Computed values

We ran the Boltzmann equation for a metal (on r²SCAN's electron-phonon coupling, with PBEsol's spin-orbit correction) on Sr2Au (No. 58) and found that its electron MFP at room temperature is 11.7 nm, its ρph(300 K) is 25.58 micro-ohm cm, its 300 K resistivity of 8-nm-wide square nanowires from r2SCAN, corrected for spin-orbit interaction where applicable is 55.9 micro-ohm cm, its τ_Drude (300 K, r2SCAN, SOC-corrected where applicable) is 22.1 fs, its maximum-to-minimum directional resistivity ratio from r2SCAN with any spin-orbit coupling correction is 1.61 and its r2SCAN electron-phonon resistivity at room temperature in the lowest-resistivity direction, including any SOC correction is 21.96 micro-ohm cm.
When Cs2AgCd (No. 160) is calculated with phonons alone in PBEsol, at 300 K, the electron MFP at room temperature is 11.0 nm.